Compound  Symmetry  System  Method  Result
C₃MoV₂  P6̄m2  (101̄1)-oriented surface  r2SCAN  surface energy γ 2.38 J/m²
AuIn5Te8  P-42m  temperature: 600, bands: hse06, carriers: holes, doping: 19  perturbation theory (r2SCAN)  high-frequency dielectric constant used as input to AMSET 10.4